Simulation summary

## CdC2H3PO3·H2O (space group Pmn21)
r²SCAN and r²SCAN+rVV10 results
remark: signs depend on the cell's orientation
ionic contribution to the electro-optic coefficient r33: 1.32 pm/V
ionic contribution to the electro-optic coefficient r23: -0.67 pm/V
ionic contribution to the electro-optic coefficient r13: 0.93 pm/V
ionic contribution to the electro-optic coefficient r51: 0.24 pm/V
ionic contribution to the electro-optic coefficient r42: 0.20 pm/V

## hexagonal barium aluminate (space group #173)
DFT (r2SCAN) results
remark: signs depend on the cell's orientation
ionic contribution to the electro-optic coefficient r41: -0.75 pm/V
ionic contribution to the electro-optic coefficient r51: 0.36 pm/V
ionic contribution to the electro-optic coefficient r13: 0.04 pm/V
ionic contribution to the electro-optic coefficient r33: -0.01 pm/V

## hexagonal NaSrAs (space group #189)
r²SCAN and r²SCAN+rVV10 results
remark: signs depend on the cell's orientation
ionic contribution to the electro-optic coefficient r11: -0.87 pm/V

## LBO (lithium triborate)
DFT (r2SCAN) results
remark: signs depend on the cell's orientation
ionic contribution to the electro-optic coefficient r42: -0.05 pm/V
ionic contribution to the electro-optic coefficient r51: 0.16 pm/V
ionic contribution to the electro-optic coefficient r23: -0.25 pm/V
ionic contribution to the electro-optic coefficient r33: 0.25 pm/V
ionic contribution to the electro-optic coefficient r13: 0.38 pm/V

## Ca4P6N12S (space group I-43m)
DFT (r2SCAN) results
remark: signs depend on the cell's orientation
ionic contribution to the electro-optic coefficient r41: 1.26 pm/V

## tetragonal AgAlSnTe4 (space group #82)
r²SCAN and r²SCAN+rVV10 results
remark: signs depend on the cell's orientation
ionic contribution to the electro-optic coefficient r41: -2.37 pm/V
ionic contribution to the electro-optic coefficient r63: -1.20 pm/V
ionic contribution to the electro-optic coefficient r51: 1.50 pm/V
ionic contribution to the electro-optic coefficient r13: 0.41 pm/V

## tetragonal Sr2Ag2TeSeF2 (space group #99)
DFT (r2SCAN) results
remark: signs depend on the cell's orientation
ionic contribution to the electro-optic coefficient r13: -0.44 pm/V
ionic contribution to the electro-optic coefficient r33: 0.76 pm/V
ionic contribution to the electro-optic coefficient r51: 0.41 pm/V

## CdZn3Se4 (space group P-4m2)
r²SCAN and r²SCAN+rVV10 results
remark: signs depend on the cell's orientation
ionic contribution to the electro-optic coefficient r51: 0.50 pm/V
ionic contribution to the electro-optic coefficient r13: 0.22 pm/V

## orthorhombic ZnSiAsP (space group #24)
DFT (r2SCAN) results
remark: signs depend on the cell's orientation
ionic contribution to the electro-optic coefficient r63: -0.24 pm/V
ionic contribution to the electro-optic coefficient r41: -0.21 pm/V
ionic contribution to the electro-optic coefficient r52: -0.28 pm/V

## tetragonal aluminum thiophosphate (space group #82)
DFT (r2SCAN) results
remark: signs depend on the cell's orientation
ionic contribution to the electro-optic coefficient r41: 0.46 pm/V
ionic contribution to the electro-optic coefficient r63: 0.38 pm/V
ionic contribution to the electro-optic coefficient r51: 0.17 pm/V
ionic contribution to the electro-optic coefficient r13: -0.02 pm/V

## tetragonal MgCdS2 (space group #115)
DFT (r2SCAN) results
remark: signs depend on the cell's orientation
ionic contribution to the electro-optic coefficient r51: -0.48 pm/V
ionic contribution to the electro-optic coefficient r13: -0.40 pm/V

## orthorhombic Cu3SbS3 (space group #19)
DFT (r2SCAN) results
remark: signs depend on the cell's orientation
ionic contribution to the electro-optic coefficient r41: 0.40 pm/V
ionic contribution to the electro-optic coefficient r63: 0.22 pm/V
ionic contribution to the electro-optic coefficient r52: 0.01 pm/V

## LiNbO3-type zinc metatitanate
DFT (r2SCAN) results
remark: signs depend on the cell's orientation
ionic contribution to the electro-optic coefficient r33: 20.4 pm/V
ionic contribution to the electro-optic coefficient r51: 6.10 pm/V
ionic contribution to the electro-optic coefficient r13: 5.60 pm/V
ionic contribution to the electro-optic coefficient r22: 0.27 pm/V

## triclinic AgZn3InS5 (space group #1)
DFT (r2SCAN) results
remark: signs depend on the cell's orientation
ionic contribution to the electro-optic coefficient r11: -0.97 pm/V
ionic contribution to the electro-optic coefficient r31: 0.65 pm/V
ionic contribution to the electro-optic coefficient r53: 0.55 pm/V
ionic contribution to the electro-optic coefficient r21: 0.63 pm/V
ionic contribution to the electro-optic coefficient r62: 0.51 pm/V
ionic contribution to the electro-optic coefficient r13: -0.04 pm/V

## tetragonal VBO4 (space group #82)
DFT (r2SCAN) results
remark: signs depend on the cell's orientation
ionic contribution to the electro-optic coefficient r13: 1.09 pm/V
ionic contribution to the electro-optic coefficient r51: 0.54 pm/V
ionic contribution to the electro-optic coefficient r63: -0.22 pm/V
ionic contribution to the electro-optic coefficient r41: 0.09 pm/V

## sodalite-type Mg4P6N12S
DFT (r2SCAN) results
remark: signs depend on the cell's orientation
ionic contribution to the electro-optic coefficient r41: -0.15 pm/V